Computed values

When orthorhombic Si₂CGe in Pmn2₁ (+2.4% [010] uniaxial strain, lateral dimensions fixed) is calculated with GFN1-xTB (tight binding), the calculated band gap is 0.00 eV.
We ran TPSSh on AgAu2TeSe3Cl in Cm and found that its calculated band gap is 1.44 eV.